DFT results

Crystal & Symmetry & System & measured & Functional & Remark & Largest on-site spin moment [μB] \\
\hline
VRb$_2$F$_2$Br$_4$(101) slab & I4/mmm & 11.6 Å thick & - & LDA+U & - & 1.041 \\
NbVO$_4$ & Pmma & - & - & DFT-r2SCAN & - & 1.398 \\
fergusonite gadolinium orthoniobate & - & - & - & HISS & - & 6.938 \\
Li2UBr6 & C2/m & (110) surface, 11.4 Å film & - & TASK & - & 2.147 \\
V$_3$PO$_7$(11$\bar{2}$0) slab & R3m & 8.0 Å thick & - & HISS & - & 1.641 \\
RbNiInCl6 & P312, no. 149 & (11-20) face, d_slab = 9.5 Å & - & DFT-PBEsol & - & 1.460 \\
Ga$_2$Ni$_5$Fe(100) slab & I4/mmm & 3.7 Å thick & - & DFT-HSE06 & - & 3.357 \\
ZnMnF$_4$(010) slab & P2$_1$/c & 7.2 Å thick & - & DFT-PBEsol & not the ground state & 4.048 \\
KMnCl$_3$ (potassium manganese trichloride) & P4/mbm & (101) face, 8.1 Å thick & - & SCAN+rVV10 & not the ground state & 4.481 \\
HCoOCl(11$\bar{2}$0) slab & P6$_3$mc & 8.2 Å thick & - & GAM & - & 2.602 \\
NiSe$_2$O$_5$ (nickel(II) diselenite) & C2/c & - & - & DFT-PBEsol & - & 1.549 \\
VMn$_3$Ag$_3$Se$_8$ & R$\bar{3}$m & - & - & HSEsol & - & 4.267 \\
KCrO$_2$ (potassium chromite) & C2/m & Cr-site Sn, site fraction 1/8 & - & LDA+U & - & 2.908 \\
MnO (manganous oxide) & R$\bar{3}$m & at a (0001) biaxial strain of -3.6% & unstrained MnO (NaCl type, rhombohedrally distorted, R-3m): ordered moment = 4.7 μB (for Mn) & DFT (LDA) & - & 4.531 \\
TaNiO$_4$(110) slab & I4$_1$md & 11.6 Å thick & - & LDA+U & - & 1.051 \\
VH$_4$O$_2$ICl & Cm & - & - & DD-r2SCANH & not the ground state & 2.692 \\